With DFT-PBEsol, we obtain for a 2D sheet of ordered W0.5Mo0.5O3 (in-plane uniaxial ε = +2%, ⊥ shortest lattice translation, other dimensions kept constant) a computed lowest direct bandgap of 2.348 eV.

Calculations on monoclinic ordered Ge1.5Si1.5N4 in #6 (-1.5% [010] uniaxial strain) with DFT (LDA) (remark: doubtful) yield an effective mass of electrons of 0.49 m_0.